{"formula": "monoclinic NbAlO4", "sg": "C2/m, #12", "case": "Fe_Al, 25% Fe", "xc": "PBEsol", "net magnetic moment of the simulation cell (spin only) [μ_B]": 5, "max. atomic spin moment ms [μ_B]": 3.805}
{"formula": "cesium magnesium cadmium phosphide (Cs2MgCdP2)", "sg": "P-4m2, #115", "case": "neutral V_P, 24-atom cell", "xc": "SCAN+rVV10", "remark": "doubtful", "calculated maximum bandgap in the neighbourhood of the Fermi energy [eV]": 0.517}
{"formula": "Os2O2BrCl3", "sg": "C2, #5", "xc": "MACE-MPA-0 (machine-learned potential)", "remark": "doubtful: it includes the strain energy of another functional's geometry", "heat of formation [eV/atom]": -0.75}
{"formula": "strontium indium bismuth arsenide (Sr2In2Bi2As)", "sg": "C2/m, #12", "case": "neutral V_In, 28-atom cell", "xc": "r2SCAN", "average DOS within approximately ±0.4 eV of the Fermi level [states/eV per atom]": 0.311}
{"formula": "AlTi4SiN2", "sg": "P-6m2, #187", "case": "(11-20) face, 7.4 Å film", "xc": "r2SCAN", "calculated energy gap [eV]": 0.00}
{"formula": "Sr3Zn2Sn4 intermetallic", "sg": "C2/m, #12", "case": "(110) face, 8.7 Å film", "xc": "HISS", "calculated energy gap [eV]": 0.00}
{"formula": "delafossite CuLaO2", "sg": "R-3m, #166", "case": "P_Cu, 1 in 8", "xc": "HSE06", "mean distance between the dopant and its 2 nearest neighbours [Å]": 1.618, "volumetric strain based on volume per atom [%]": -2.111}
{"formula": "lanthanum yttrium oxide (LaYO2)", "sg": "R-3m, #166", "xc": "PBEsol", "volume [Å³ per atom]": 20.3}
{"formula": "SnMg4Ge3N8", "sg": "P1, #1", "xc": "r2SCAN", "electron band mass [m₀]": 0.24}
{"formula": "titanium rhodium germanide (TiRhGe)", "sg": "P63/mmc, #194", "xc": "r2SCAN", "length of lattice vector a [Å]": 4.329, "c lattice constant [Å]": 5.404, "D_calc [g cm⁻³]": 8.459, "average nearest-neighbor distance ⟨dNN⟩ [Å]": 2.567, "closest atom–atom distance [Å]": 2.499}
{"formula": "P2S3", "sg": "Pmn21, #31", "case": "freestanding sheet, 3 layers", "xc": "HSE12s", "electron affinity χ [eV]": 3.34}
{"formula": "Ga4HgSb4Se", "sg": "Cm, #8", "case": "Te_Sb (site 4 of 4), 1 in 12", "xc": "r2SCAN", "length of lattice vector a [Å]": 7.580, "b-axis lattice constant [Å]": 4.357, "c lattice constant [Å]": 17.96, "mean distance between the dopant and its 4 nearest neighbours [Å]": 2.818, "volumetric strain based on volume per atom [%]": 1.487}
{"formula": "copper zinc tin sulfide (Cu2ZnSnS4)", "sg": "I-42m, #121", "case": "Co_Cu, 1 in 8", "xc": "r2SCAN", "length of lattice vector a [Å]": 5.427, "c lattice constant [Å]": 10.83, "mean distance between the dopant and its 4 nearest neighbours [Å]": 2.281, "volumetric strain based on volume per atom [%]": 0.646}
{"formula": "titanium chromium nitride (Ti3CrN4)", "sg": "R-3m, #166", "case": "(11-20) face, 5.9 Å film", "xc": "PBEsol", "remark": "doubtful", "workfunction [eV]": 3.64}
{"formula": "WCoPt intermetallic", "sg": "Imm2, #44", "xc": "HSE06", "remark": "doubtful: it includes the strain energy of another functional's geometry", "heat of formation [eV/atom]": 0.12}
{"formula": "AuK5O2Te", "sg": "P4/mmm, #123", "xc": "OFR2", "heat of formation [eV/atom]": -1.12}
{"formula": "LaCO", "sg": "C2/m, #12", "case": "P_C, 1 in 8", "xc": "rMS-RPBEl", "remark": "doubtful: it includes the strain energy of another functional's geometry", "substitution energy E_sub [eV]": 1.30}
{"formula": "CoSn4 intermetallic", "sg": "I41/acd, #142", "case": "(110) face, 8.7 Å film", "xc": "HSE06", "average DOS within approximately ±0.2 eV of the Fermi level [states/eV per atom]": 0.294}
{"formula": "NbTa2CN2", "sg": "P3m1, #156", "xc": "r2SCAN", "length of lattice vector a [Å]": 2.976, "c lattice constant [Å]": 8.616}
{"formula": "magnesium tin zinc oxide (MgSn2ZnO4)", "sg": "Pm, #6", "case": "neutral Mg_Sn (site 1 of 2), 32-atom cell, from the pure elements", "xc": "HSE06+D3(BJ)", "remark": "doubtful: it includes the strain energy of another functional's geometry", "formation energy [eV]": -2.40}
{"formula": "α-SnS", "sg": "Pnma, #62", "case": "Ni_Sn, 1 in 16", "measured": "undoped SnS (orthorhombic, Pnma): band gap = 1.1 eV (approximate)", "xc": "TPSSh", "remark": "doubtful", "calculated maximum bandgap in the neighbourhood of the Fermi energy [eV]": 0.801}
{"formula": "Y2Au3Zn4Al intermetallic", "sg": "P-4m2, #115", "case": "Ni_Zn (site 3 of 3), 1 in 16", "xc": "PET-OMat-S (machine-learned potential)", "substitution energy E_sub [eV]": -0.02}
{"formula": "Ca4IrCu", "sg": "C2/c", "case": "(001) surface, 8.0 Å film", "xc": "PBEsol", "surface energy per unit area [J/m²]": 0.73}
{"formula": "YGaO3", "sg": "C2/c", "case": "neutral O vacancy (site 1 of 3), 40-atom cell, from the pure elements", "xc": "r2SCAN", "formation energy [eV]": 5.34}